hybrid DFT (HSE06) run on monoclinic hafnium(IV) oxide (P21/c, No. 14), Co-on-Hf substitution, charge +1, spin 1, about C1 symmetry, nucleus: O with 1 Co at 1.89 Å and 3 Hf at 2.18 to 2.30 Å, 1.89 Å from the atom with the most spin (remark: a lower, rearranged state exists; the ground state is unsure) finished: principal ¹⁷O hyperfine value (smallest in size) = -1.62 MHz, principal ¹⁷O hyperfine value (middle in size) = -3.01 MHz, principal ¹⁷O hyperfine value (largest in size) = 17.7 MHz, core-polarization part of the isotropic ¹⁷O hyperfine coupling = -5.70 MHz
hybrid DFT (HSE06) run on alpha-aluminum(III) oxide, interstitial C, charge +3, spin 1/2, about C1 symmetry, nucleus: O with 4 Al at 1.86 to 1.98 Å, 2.44 Å from the atom with the most spin (remark: a lower, rearranged state exists) finished: principal ¹⁷O hyperfine value (smallest in size) = -8.86 MHz, principal ¹⁷O hyperfine value (middle in size) = -8.87 MHz, principal ¹⁷O hyperfine value (largest in size) = -29.0 MHz, core-polarization part of the isotropic ¹⁷O hyperfine coupling = 4.92 MHz
hybrid DFT (HSE06) run on α-quartz silicon(IV) oxide, interstitial H adjacent to a vacant Si site, charge 0, spin 1/2, about C1 symmetry, nucleus: O with 1 O at 1.33 Å and 1 Si at 1.71 Å, part of the defect, 1.33 Å from the atom with the most spin finished: principal ¹⁷O hyperfine value (smallest in size) = 21.6 MHz, principal ¹⁷O hyperfine value (middle in size) = 25.8 MHz, principal ¹⁷O hyperfine value (largest in size) = -124 MHz, core-polarization part of the isotropic ¹⁷O hyperfine coupling = 38.0 MHz
hybrid DFT (HSE06) run on indium gallium zinc oxide (InGaZnO4) (P2/m, No. 10), Pt-on-Ga substitution, Ga and Zn ordered in rows, charge +2, spin 1/2, about C1 symmetry, nucleus: O with 1 Pt at 1.91 Å, 1 Ga at 1.93 Å and 1 Zn at 2.11 Å, 1.91 Å from the atom with the most spin finished: principal ¹⁷O hyperfine value (smallest in size) = -9.11 MHz, principal ¹⁷O hyperfine value (middle in size) = -11.6 MHz, principal ¹⁷O hyperfine value (largest in size) = -78.4 MHz, core-polarization part of the isotropic ¹⁷O hyperfine coupling = 17.4 MHz
hybrid DFT (HSE06) run on bixbyite diindium trioxide (Ia-3, No. 206), O self-interstitial adjacent to a Si-on-In substitution, charge +2, spin 1/2, on the In site with 6 O at a mean 2.19 Å, about C1 symmetry, nucleus: O with 1 O at 1.32 Å and 3 In at 2.21 to 2.49 Å, 1.32 Å from the atom with the most spin finished: principal ¹⁷O hyperfine value (smallest in size) = 27.3 MHz, principal ¹⁷O hyperfine value (middle in size) = 31.5 MHz, principal ¹⁷O hyperfine value (largest in size) = -157 MHz, core-polarization part of the isotropic ¹⁷O hyperfine coupling = 50.1 MHz
hybrid DFT (HSE06) run on m-zirconium(IV) oxide, La-on-Zr substitution, charge 0, spin 1/2, about C1 symmetry, nucleus: O with 2 Zr at 2.05 to 2.12 Å, 1 O at 2.10 Å and 1 La at 2.37 Å, with the most spin (remark: a lower, rearranged state exists) finished: principal ¹⁷O hyperfine value (smallest in size) = 23.2 MHz, principal ¹⁷O hyperfine value (middle in size) = 24.7 MHz, principal ¹⁷O hyperfine value (largest in size) = -218 MHz, core-polarization part of the isotropic ¹⁷O hyperfine coupling = 69.6 MHz
hybrid DFT (HSE06) run on sinoite (disilicon dinitride oxide), antisite O on the N sublattice, charge 0, spin 1/2, about C1 symmetry, nucleus: O with 2 Si at 1.62 Å, 3.78 Å from the atom with the most spin (remark: this charge is never the stable one) finished: principal ¹⁷O hyperfine value (smallest in size) = -2.39 MHz, principal ¹⁷O hyperfine value (middle in size) = -2.51 MHz, principal ¹⁷O hyperfine value (largest in size) = -3.04 MHz, core-polarization part of the isotropic ¹⁷O hyperfine coupling = -0.08 MHz
hybrid DFT (HSE06) run on zinc monoxide (ZnO), Mn-on-Zn substitution, charge +1, spin 2, about Cs symmetry, nucleus: O with 1 Mn at 1.94 Å and 3 Zn at 2.00 to 2.02 Å, 1.94 Å from the atom with the most spin finished: principal ¹⁷O hyperfine value (smallest in size) = -6.24 MHz, principal ¹⁷O hyperfine value (middle in size) = -10.6 MHz, principal ¹⁷O hyperfine value (largest in size) = -13.1 MHz, core-polarization part of the isotropic ¹⁷O hyperfine coupling = 1.96 MHz